Calculations on an ordered monolayer of the sulfonic acid C6H6O3S (R-SO3H → RSO3* + H*, R = phenyl, H* on a surface anion) on clean monoclinic ZrO$_2$($\bar{1}$11) with optB88-vdW on rev-vdW-DF2 geometries (remark: this kind of calculation missed its lab check) yield an optimal packing density in terms of energy per molecule, comparing 2.25 and 4.51 of 2.25 molecules/nm².

With r²SCAN+rVV10 on rev-vdW-DF2 geometries, we obtain for an ordered monolayer of the thiol C6H5F9S (R-SH → RS* + ½ H2, R = 1H,1H,2H,2H-perfluorohexyl) on clean NiAl(110) surface (remark: this kind of calculation missed its lab check) a most stable coverage by energy per molecule (among 2.47, 2.89 and 3.46) of 3.46 molecules/nm².

With r²SCAN+rVV10 on rev-vdW-DF2 geometries, we obtain for an ordered monolayer of the amine C18H39N (R-NH2 → RNH2*, R = octadecyl) on bare α-Al2O3(1-102) (remark: this kind of calculation missed its lab check) an optimal packing density in terms of energy per molecule, comparing 2.74 and 4.11 of 4.11 molecules/nm².